Simulation summary

Crystal, Symmetry, Method, Remark, Magnetization M [Bohr magnetons per atom]
BiAs3Te6, R3m, HSE06+D3, -, 0.00
CdCu₂SiSe₄, P4̄2m, DFT-r2SCAN, -, 0.00
Nb₃InN₄, Pm3̄m, DFT-r2SCAN, -, 0.00
ZnRbCl₃, Cmc2₁, r2SCAN+rVV10, -, 0.00
C36 MgNi2, P63/mmc, r2SCAN+rVV10, the magnetic order is undecided, 0.18
arsenopyrite-type FeAsSe, -, r2SCAN+rVV10, -, 0.00
spinel CdAl2O4, Fd-3m, DFT-r2SCAN, -, 0.00
In₄TiLi₃, P4/mmm, DFT-r2SCAN, -, 0.00
Ca2Ge3O8, C2/m, r2SCANh, -, 0.00
Bi3ScS6, R-3, DFT-HSE06, -, 0.00
AgAsS, Pnma, DFT-r2SCAN, -, 0.00
BaAu2SnS4, C2221, r2SCAN+rVV10, -, 0.00
CsZnCl3, C2/m, r2SCAN+rVV10, -, 0.00
Ca3SbP, Pm-3m, r2SCAN+rVV10, -, 0.00
Pd₂La₂O₇, Fd3̄m, DFT-r2SCAN, -, 0.00
ZrIn₂Se₃, P2₁/m, DFT-r2SCAN, -, 0.00
TaAlSr₂O₆, P4/mmm, r2SCAN0, -, 0.00
Fe13Ge2, P-1, DFT-r2SCAN, -, 2.23
OsZr₆Sb₂, P6̄2m, DFT-r2SCAN, -, 0.00
MnNa₂O₃, C2/m, r2SCAN+rVV10, -, 0.00
Nb₅SnSe₈, C2/m, DFT-r2SCAN, -, 0.00
Ti₃GeO₈, P2/m, HSEsol, -, 0.00
dolomite CaMgC₂O₆, -, r2SCAN+rVV10, -, 0.00
cubic diamond (C), -, DFT-HSE06, -, 0.00
ZnZr₂, I4/mmm, DFT-r2SCAN, -, 0.00
Ni₂Fe₇, C2/m, DFT-r2SCAN, -, 2.36
Sc₂HgO₄, C2/m, r2SCANh, -, 0.00
In2Ti5N3, R-3m, DFT-r2SCAN, -, 0.00
Nb5Si3B, P63/mcm, DFT-r2SCAN, -, 0.00
PdHf₄C₃, R3̄m, DFT-r2SCAN, -, 0.00
MnZn₃S₄, P3m1, DFT-r2SCAN, -, 0.00
orthorhombic CaKF₃, Pnma, DFT-r2SCAN, -, 0.00